DFT-LDA run on AlLiSiGeO6 (No. 3) finished: electron effective mass m* = 0.52 m_0
HISS run on AlYC (No. 63) finished: density of electronic states g(E) within roughly 0.2 eV on either side of the Fermi level = 0.085 states/eV per atom
mBEEF run on AgRuY2C (No. 123), Ta_Y defect, 1 in 12 finished: density of electronic states g(E) within roughly 0.4 eV on either side of the Fermi level = 0.418 states/eV per atom
HSE run on Al3N2P (No. 119), V_Al× defect (next to 4 N), 54-atom cell, from the pure elements (remark: doubtful: it includes the strain energy of another functional's geometry) finished: formation energy = 5.9 eV
r²SCAN run on MgCoNi2C (P4/mmm), neutral Co vacancy, 30-atom cell, from the pure elements (remark: doubtful: it includes the strain energy of another functional's geometry) finished: formation energy = 0.7 eV
r²SCAN run on Sn3Y5(101) slab (No. 140), 10.8 Å film finished: density of electronic states g(E) within roughly 0.2 eV on either side of the Fermi level = 0.913 states/eV per atom
r²SCAN run on Pt6Ge3Si (Amm2), (010) surface, 3.5 Å film finished: ionisation energy = 5.1 eV
DFT-LDA run on Ga2ZnLa2 (No. 12) finished: density of electronic states g(E) within roughly 0.2 eV on either side of the Fermi level = 0.731 states/eV per atom
HSE run on IrCr3Hf2 (No. 194), V_Ir× defect, 36-atom cell finished: density of electronic states g(E) within roughly 0.4 eV on either side of the Fermi level = 0.686 states/eV per atom
r²SCAN run on NiLa2Ba2Te2O12 (No. 148), V_Ba× defect, 38-atom cell finished: total magnetization of the cell = 6 Bohr magnetons, highest spin magnetic moment among all atomic sites = 1.912 Bohr magnetons
DFT-LDA run on AlMn2 (No. 139), Re_Mn defect, 1 in 18 finished: density of electronic states g(E) within roughly 0.4 eV on either side of the Fermi level = 0.838 states/eV per atom
r²SCAN run on double perovskite InBa2SbO6, P_Sb defect, 1 in 4 finished: a = 8.212 Å, mean dopant–neighbour distance over the 6 closest atoms = 1.779 Å, relative variation of the volume per atom = -3.003 %
HSE06+D3 run on SrI2 (strontium iodide) (No. 166) finished: a = 4.801 Å, unit-cell edge length c = 42.66 Å
HSE run on In4Zn3La2Mg (No. 115), In_Zn× defect (4-fold site), 30-atom cell, from the pure elements (remark: doubtful: it includes the strain energy of another functional's geometry) finished: formation energy = -0.2 eV
r²SCAN run on RhTiAs (No. 157), V_As× defect (next to 6 Rh and 3 Ti), 27-atom cell finished: mean outward NN displacement Δr around the defect = -0.237 Å, largest host-atom relaxation distance = 0.382 Å
vdW-DF3-opt1 run on Al4Ag5(110) slab (No. 139), 12.3 Å film finished: work function Φ = 4.6 eV
revTPSS run on Al5P2As2Sb (No. 160) finished: electron effective mass m* = 0.31 m_0
r2SCAN+SOC run on ZnPt2MgSr (No. 119), Zn_Mg× defect, 25-atom cell, from the pure elements (remark: doubtful: it includes the strain energy of another functional's geometry) finished: formation energy = 0.3 eV
HSE03 run on Ni3PdSc4 (No. 166), Ag_Pd defect, 1 in 4 finished: density of electronic states g(E) within roughly 0.4 eV on either side of the Fermi level = 0.563 states/eV per atom
r²SCAN run on V4GaGe (P4/mmm), (110) surface, 8.9 Å film finished: average nearest-neighbor distance ⟨dNN⟩ = 2.526 Å, slab thickness between the outermost nuclei = 7.308 Å, shortest interatomic distance d_min = 2.448 Å
r2SCAN+SOC run on Ga3BN2P2 (No. 156) finished: density of electronic states g(E) within roughly 0.2 eV on either side of the Fermi level = 0.049 states/eV per atom
r2SCAN+SOC run on ZrScLa2As4 (No. 10), V_Zr× defect, 32-atom cell, from the pure elements (remark: doubtful: it includes the strain energy of another functional's geometry) finished: formation energy = 4.8 eV
r²SCAN run on Co4WNb (No. 216) finished: magnetic moment = 1.2 Bohr magnetons per atom
GGA-PBEsol run on BaLa2FeS5 (I4/mcm), neutral Ba vacancy, 36-atom cell (remark: doubtful: it relaxed to a cell whose proportions differ from the given one's by over 8%) finished: total magnetization of the cell = 18 Bohr magnetons, highest spin magnetic moment among all atomic sites = 3.179 Bohr magnetons